Calculated properties

With DFT-r2SCAN, we obtain for Sc2CS in R-3m a V/N of 15.3 Å³ per atom.
Calculations on the (100) face of MgCaP in I4/mmm, no. 139 (thickness t = 4.1 Å) with DFT (LDA) yield a calculated lowest direct band-gap energy E_dir of 0.356 eV.
With DFT-PBEsol, we obtain for the V(In)[0] defect (6-fold site) in In4BaSb2 in C2/m, no. 12 (28-site supercell) an average nearest-neighbor outward relaxation at the defect site of -0.229 Å and a largest atomic shift in the host crystal of 0.467 Å.
Calculations on In2La3 in Immm, no. 71 with DFT-PBEsol yield a density of states within about 0.2 eV of the Fermi energy of 0.875 states/eV per atom.
With DFT-PBEsol, we obtain for L21 AlCu2Ti a density of states within about 0.4 eV of the Fermi energy of 0.470 states/eV per atom.
Calculations on Sn2Ge8Se3S3Te4 in Amm2, no. 38 with DFT-HSE06 (remark: doubtful: it includes the strain energy of another functional's geometry) yield an energy of mixing ΔE_mix (reference states: SnGe4Se3Te2 and SnGe4S3Te2, both in space group I4mm) of 3.592 meV per atom.
With PBEsol+DMFT, we obtain for VO2(R) a max. long-lived d moment (PM state) of 0.645 μB and a max. instantaneous d moment of 1.573 μB.
With r2SCAN+rVV10, we obtain for the Mg(Ti) defect in Co4RhTi in F-43m, no. 216 (1 in every 4 substituted) (remark: doubtful) a density of states within about 0.4 eV of the Fermi energy of 0.878 states/eV per atom, a spin polarization near the Fermi level of -58.81 %, a total magnetic moment per cell of 28.19 μB and a maximum atom-resolved spin moment of 1.905 μB.